LaNi (Cmcm); HISS (remark: doubtful: it relaxed to a cell whose proportions differ from the given one's by over 8%); density of states within about 0.2 eV of the Fermi energy 0.584 states/eV per atom; mean Fermi speed 5.509 10⁵ m/s
AgCu8 (P-31m), -0.5% axial strain in the [1-100] direction; EAM (force field); volume per atom 12.5 Å³/atom
C2H12In2N2 (P2_1/c); r²SCAN+D4+SOC; electron effective mass 0.91 m_e
Ge3Si6C (R3m), +2% biaxial strain parallel to (0001); r²SCAN; density of states within about 0.2 eV of the Fermi energy 0.045 states/eV per atom; elastic strain energy 9.817 meV atom⁻¹; average in-plane normal stress (+ tensile, − compressive) 4.070 GPa
Na2InBiI6 (R3); HSE; formation energy from the elements -0.93 eV/atom
HfMoZr4N6 (Pm), +2.4% axial strain in the [001] direction; HSE; volume per atom 11.6 Å³/atom
YZnIn (P6_3/mmc); HSE; density of states within about 0.2 eV of the Fermi energy 0.319 states/eV per atom
H2AlCl5 (P1); SevenNet-l3i5+D3(BJ) (machine-learned potential); lowest ω_opt(Γ) (< 0 if imaginary) 42.61 1/cm
MgTi3Fe4 (R-3m); HSE (remark: doubtful: it includes the strain energy of another functional's geometry); formation energy from the elements -0.04 eV/atom
AgCu3S2 (R-3m); HSE; calculated band-gap energy 0.00 eV
LaPdZn (Pnma), [001] axis strained by +2%, remaining dimensions unchanged; HSE; density of states within about 0.4 eV of the Fermi energy 0.506 states/eV per atom; elastic strain energy 2.932 meV atom⁻¹; longitudinal stress in uniaxial tension (+) or compression (−) 2.019 GPa
In2S3 (R-3c), -0.75% axial strain in the [0001] direction; HSE; electron effective mass 0.11 m_e
NiAgPd2In2 (P3m1), +2% biaxial strain parallel to (11-20); HISS; volume per atom 16.5 Å³/atom
K2Ti4O9 (C2/m), at 12 GPa; HSE (remark: doubtful); electron effective mass 2.29 m_e
AgZnAlSe3 (Cc); HSE; formation energy from the elements -0.78 eV/atom
BaCoO2 (Cmme), +1.5% biaxial strain parallel to (010), zero out-of-plane strain; HSE; magnetization M 0.00 μB/atom